Simulation summary

[transition-state theory on r²SCAN+rVV10] single P atom adsorbed on Os(0001) (remark: this method missed its lab check on barriers): hop frequency per pathway in the easiest direction at 25 °C = 2600 s⁻¹, hop frequency per pathway in the easiest direction at 100 °C = 200000 s⁻¹, hop frequency per pathway in the easiest direction at 250 °C = 2.8e+07 s⁻¹, hop frequency per pathway in the easiest direction at 400 °C = 4.4e+08 s⁻¹
[transition-state theory on RPBE with r²SCAN+rVV10's prefactor] individual Cu adatom on Pt(111) in the presence of 0.25 ML of coadsorbed O (remark: not checked against measurements; the added element's arrangement is assumed): hop frequency per pathway in the easiest direction at 25 °C = 1.1e+08 s⁻¹, hop frequency per pathway in the easiest direction at 100 °C = 8.1e+08 s⁻¹, hop frequency per pathway in the easiest direction at 250 °C = 8.2e+09 s⁻¹, hop frequency per pathway in the easiest direction at 400 °C = 3e+10 s⁻¹
[transition-state theory on RPBE with r²SCAN+rVV10's prefactor] a single W adatom on Cu(111) with Ga in a quarter of its top layer (remark: not checked against measurements; functionals disagree on its spin; the added element's arrangement is assumed): hop frequency per pathway in the easiest direction at 25 °C = 1e+10 s⁻¹, hop frequency per pathway in the easiest direction at 100 °C = 2.6e+10 s⁻¹
[transition-state theory on r²SCAN+rVV10] W monomer on Ta(110) with a quarter of the first-layer atoms replaced by Ga (remark: not checked against measurements; the added element's arrangement is assumed): hop frequency per pathway in the easiest direction at 25 °C = 2.4e-14 s⁻¹, hop frequency per pathway in the easiest direction at 100 °C = 4.3e-09 s⁻¹, hop frequency per pathway in the easiest direction at 250 °C = 0.0042 s⁻¹, hop frequency per pathway in the easiest direction at 400 °C = 8.8 s⁻¹
[transition-state theory on rev-vdW-DF2 with r²SCAN+rVV10's prefactor] single Y atom adsorbed on clean MgO(100) (remark: the same calculation in r2SCAN+rVV10 missed its lab check on barriers; the program warned about an electronic state): hop frequency per pathway in the easiest direction at 25 °C = 1.4 s⁻¹, hop frequency per pathway in the easiest direction at 100 °C = 360 s⁻¹, hop frequency per pathway in the easiest direction at 250 °C = 210000 s⁻¹, hop frequency per pathway in the easiest direction at 400 °C = 7.2e+06 s⁻¹
[transition-state theory on r²SCAN+rVV10] single Zn atom adsorbed on Ag(111) (remark: this method missed its lab check on barriers; only a scale, as the barrier is under 3 kT): hop frequency per pathway in the easiest direction at 25 °C = 1.1e+11 s⁻¹, hop frequency per pathway in the easiest direction at 100 °C = 1.9e+11 s⁻¹, hop frequency per pathway in the easiest direction at 250 °C = 3.5e+11 s⁻¹, hop frequency per pathway in the easiest direction at 400 °C = 4.8e+11 s⁻¹
[transition-state theory on RPBE with PBEsol's prefactor] a single Mn adatom on Rh(111) under 1.5% of biaxial tension (remark: not checked against measurements; only a scale, as the barrier is under 3 kT): hop frequency per pathway in the easiest direction at 250 °C = 1.5e+11 s⁻¹, hop frequency per pathway in the easiest direction at 400 °C = 2.8e+11 s⁻¹
[transition-state theory on r²SCAN+rVV10 with RPBE's prefactor] single Os atom adsorbed on Ni(111) (remark: this method missed its lab check on barriers; only a scale, as the barrier is under 3 kT): hop frequency per pathway in the easiest direction at 100 °C = 1.1e+11 s⁻¹, hop frequency per pathway in the easiest direction at 250 °C = 2.5e+11 s⁻¹, hop frequency per pathway in the easiest direction at 400 °C = 3.9e+11 s⁻¹
[transition-state theory on r²SCAN+rVV10] a single Sn adatom on Ir(111) (remark: this method missed its lab check on barriers; only a scale, as the barrier is under 3 kT): hop frequency per pathway in the easiest direction at 400 °C = 1.4e+11 s⁻¹
[transition-state theory on PBEsol with r²SCAN+rVV10's prefactor] Cu monomer on Al(111) with a quarter of the first-layer atoms replaced by Ta (remark: not checked against measurements; the adatom is metastable, as it's lower once it enters or rearranges the surface; the added element's arrangement is assumed): hop frequency per pathway in the easiest direction at 25 °C = 2.2e+07 s⁻¹, hop frequency per pathway in the easiest direction at 100 °C = 2.1e+08 s⁻¹, hop frequency per pathway in the easiest direction at 250 °C = 2.8e+09 s⁻¹, hop frequency per pathway in the easiest direction at 400 °C = 1.2e+10 s⁻¹
[transition-state theory on RPBE with PBEsol's prefactor] single F atom adsorbed on Pd(100) (remark: the same calculation in r2SCAN+rVV10 missed its lab check on barriers; the slab's magnetism may be an artefact; only a scale, as the barrier is under 3 kT): hop frequency per pathway in the easiest direction at 250 °C = 5.1e+11 s⁻¹, hop frequency per pathway in the easiest direction at 400 °C = 8.7e+11 s⁻¹
[transition-state theory on r²SCAN+rVV10] single Si atom adsorbed on Ru(0001) with a monolayer of H in the fcc hollow sites (remark: this method missed its lab check on barriers): hop frequency per pathway in the easiest direction at 25 °C = 0.27 s⁻¹, hop frequency per pathway in the easiest direction at 100 °C = 140 s⁻¹, hop frequency per pathway in the easiest direction at 250 °C = 170000 s⁻¹, hop frequency per pathway in the easiest direction at 400 °C = 9.1e+06 s⁻¹
[transition-state theory on HSE06//r²SCAN+rVV10] a single Si adatom on 4H-SiC(0001), with one H on each top Si atom (remark: the same calculation in r2SCAN+rVV10 missed its lab check on barriers; the adatom is metastable, as it's lower once it enters or rearranges the surface; it has partly or wholly broken a bond of the surface; the prefactor is assumed, and may be tenfold off): hop frequency per pathway in the easiest direction at 25 °C = 3.4e-09 s⁻¹, hop frequency per pathway in the easiest direction at 100 °C = 7.9e-05 s⁻¹, hop frequency per pathway in the easiest direction at 250 °C = 8.3 s⁻¹, hop frequency per pathway in the easiest direction at 400 °C = 5400 s⁻¹
[transition-state theory on rev-vdW-DF2] a single Mo adatom on graphene under 1.5% of biaxial tension (remark: the same calculation in r2SCAN+rVV10 missed its lab check on barriers; the search for paths was incomplete; a lower route may have been missed; a saddle lies slightly off the traced path; assumes that the spin changes freely along the path; functionals disagree on its spin; the prefactor is assumed, and may be tenfold off): hop frequency per pathway in the easiest direction at 25 °C = 2.9e+07 s⁻¹, hop frequency per pathway in the easiest direction at 100 °C = 4.3e+08 s⁻¹, hop frequency per pathway in the easiest direction at 250 °C = 1e+10 s⁻¹, hop frequency per pathway in the easiest direction at 400 °C = 6.1e+10 s⁻¹
[transition-state theory on r²SCAN+rVV10] isolated Ti(ads) on biaxially strained Mo(110) (ε = −1.5%, compressive) (remark: not checked against measurements): hop frequency per pathway in the easiest direction at 25 °C = 2.3e+06 s⁻¹, hop frequency per pathway in the easiest direction at 100 °C = 3.9e+07 s⁻¹, hop frequency per pathway in the easiest direction at 250 °C = 9.9e+08 s⁻¹, hop frequency per pathway in the easiest direction at 400 °C = 6e+09 s⁻¹
[transition-state theory on PBEsol with r²SCAN+rVV10's prefactor] single F atom adsorbed on clean GaAs(110) (remark: the same calculation in r2SCAN+rVV10 missed its lab check on barriers; the prefactor is assumed, and may be tenfold off): hop frequency per pathway in the easiest direction at 25 °C = 35 s⁻¹, hop frequency per pathway in the easiest direction at 100 °C = 6700 s⁻¹, hop frequency per pathway in the easiest direction at 250 °C = 2.7e+06 s⁻¹, hop frequency per pathway in the easiest direction at 400 °C = 7.7e+07 s⁻¹